Simulation summary

Rh(C₂H₄)₂(acac)/purge/H₂O/purge cycle for thermal ALD of Rh on Rh(100), doses: 10 Pa for 2 s then 100 Pa for 10 s, with 5 s purges, acac: acetylacetonate by a mean-field microkinetic model on r2SCAN+rVV10//rev-vdW-DF2 (worse than guessing on published processes) (remark: this model missed its lab check; the model has no sink for the precursor's carbon, so any that stays limits growth; saturation is unsure, as dense layers rebuild the surface; no growth of Rh, with solid C favoured; that may be false, as this functional puts deposition too far uphill) => net growth per cycle (GPC) of Rh at 100 °C 0.00 atoms/nm²